Calculated properties

* Re2C (P63/mmc): TASK (remark: not checked against measurements) ballistic-limit conductance per cross-sectional area, current crossing the (0001) plane 0.905 ×10¹⁵ S/m², ballistic-limit conductance per cross-sectional area, current crossing the (10-10) plane 0.502 ×10¹⁵ S/m², ballistic-limit conductance per cross-sectional area, current crossing the (11-20) plane 0.499 ×10¹⁵ S/m², ballistic-limit conductance per cross-sectional area, current crossing the (10-11) plane 0.563 ×10¹⁵ S/m², ⟨G/A⟩ in the ballistic limit, averaged over all plane normals 0.682 ×10¹⁵ S/m²
* β-Si3N4 (P63/m), B on Si's site next to O on N's site, in its lowest form at each charge: r2SCAN (remark: the pair may not be bound; not checked against measurements) charge-state -2 relaxation volume, Fermi level pinned to the valence band edge -4.5 Å^3, Ω_rel for q = -2 with EF at the conduction-band minimum -9.1 Å^3, gradient of formation energy against tensile biaxial strain, (001) plane, charge -2, p-type limit (EF at VBM) 290 meV/%, lowest slope of formation energy vs. tensile strain among defect orientations, uniaxial stress along [100], charge -2, Fermi level at the valence band maximum 63 meV/%, upper limit over orientations of the formation energy vs. tensile strain slope, uniaxial stress along [100], charge -2, Fermi energy at the valence band edge 115 meV/%